With r2SCAN, we obtain for UVC2 (space group Pnma) a formation energy per atom of -0.48 eV atom⁻¹.

With r2SCAN, we obtain for Hf2FeIr (space group Fm-3m) a formation energy per atom of -0.65 eV atom⁻¹.

Calculations on NaLiCoBr4 (space group I-4) with r2SCAN+U+rVV10 yield a formation energy per atom of -1.24 eV atom⁻¹.

Calculations on Pd8Te2S (space group C2/m) with r2SCAN yield a formation energy per atom of -0.21 eV atom⁻¹.

Calculations on V3AlC (space group Pnma) with r2SCAN yield a formation energy per atom of -0.39 eV atom⁻¹.

With r2SCAN, we obtain for MnFe2PtN (space group P4/mmm) a formation energy per atom of -0.34 eV atom⁻¹.

Calculations on La3Sc2Mg3 (space group Immm) with r2SCAN yield a formation energy per atom of -0.03 eV atom⁻¹.

Calculations on Sc2CoZn (space group P4/mmm) with r2SCAN yield a formation energy per atom of -0.38 eV atom⁻¹.

With r2SCAN, we obtain for TaMo5 (space group C2/m) a formation energy per atom of -0.09 eV atom⁻¹.

Calculations on WO2F2 (space group Pmc2_1) with r2SCAN+rVV10 yield a formation energy per atom of -2.58 eV atom⁻¹.

With r2SCAN, we obtain for Rb3IrO4 (space group I4/mmm) a formation energy per atom of -1.36 eV atom⁻¹.

With r2SCAN+rVV10, we obtain for K2Li2USe4 (space group C2/m) a formation energy per atom of -1.54 eV atom⁻¹.

Calculations on Ce2TiTaN5 (space group Cmc2_1) with r2SCAN yield a formation energy per atom of -1.64 eV atom⁻¹.

Calculations on Y2CrC2 (space group C2/m) with r2SCAN yield a formation energy per atom of -0.34 eV atom⁻¹.

With r2SCAN, we obtain for Y4ScAl2 (space group R-3m) a formation energy per atom of -0.21 eV atom⁻¹.

Calculations on NiPtCm2O6 (space group P2_1/c) with r2SCAN+U yield a formation energy per atom of -2.34 eV atom⁻¹.

With r2SCAN, we obtain for HfNi4Zn (space group F-43m) a formation energy per atom of -0.40 eV atom⁻¹.

Calculations on Ba2PuAmO6 (space group Immm) with r2SCAN+U yield a formation energy per atom of -3.23 eV atom⁻¹.

With r2SCAN, we obtain for Ni8Rh6Zn (space group P-1) a formation energy per atom of -0.03 eV atom⁻¹.

With r2SCAN+rVV10, we obtain for C12H9ClN4O3 (space group Cc) a formation energy per atom of -0.09 eV atom⁻¹.

Calculations on Ag2HfF6 (space group P4_2/mnm) with r2SCAN yield a formation energy per atom of -2.77 eV atom⁻¹.

Calculations on CsK3Se2 (space group Pmc2_1) with r2SCAN+rVV10 yield a formation energy per atom of -1.30 eV atom⁻¹.

Calculations on HoPaS4 (space group P2/m) with r2SCAN+rVV10 yield a formation energy per atom of -2.00 eV atom⁻¹.

With r2SCAN, we obtain for Sr2Pd4ZnIn3 (space group P-4m2) a formation energy per atom of -0.64 eV atom⁻¹.